Computed values

crystal	case	functional	remark	result
the gas-phase reaction Ti(SiMe3)(NMe2)3 → Ti(NMe2)3 + SiMe3	-	PBE0-D3(BJ)	not checked against measurements	bond-breaking enthalpy at 298 K 221.5 kJ/mol; entropy of reaction, ΔS<sub>rxn</sub> (T = 298 K, P = 1 bar) 192 J/(mol K)
gas-phase reaction InEt2(hmds) → InEt2 + hmds	hmds: bis(trimethylsilyl)amido	CCSD(T)//PBE0-D3(BJ)	not checked against measurements	bond-breaking enthalpy at 298 K 364.6 kJ/mol
gas-phase reaction Sr(iPr-fmd)2 → Sr(iPr-fmd) + iPr-fmd	iPr-fmd: N,N'-diisopropylformamidinato	r2SCAN-D4//PBE0-D3(BJ)	not checked against measurements	bond-breaking enthalpy at 298 K 396.9 kJ/mol
gas-phase reaction PtCl2(cod) → PtCl2 + cod	cod: 1,5-cyclooctadiene	r2SCAN-D4//PBE0-D3(BJ)	not checked against measurements; spin-orbit coupling is treated only roughly	bond-breaking enthalpy at 298 K 308.6 kJ/mol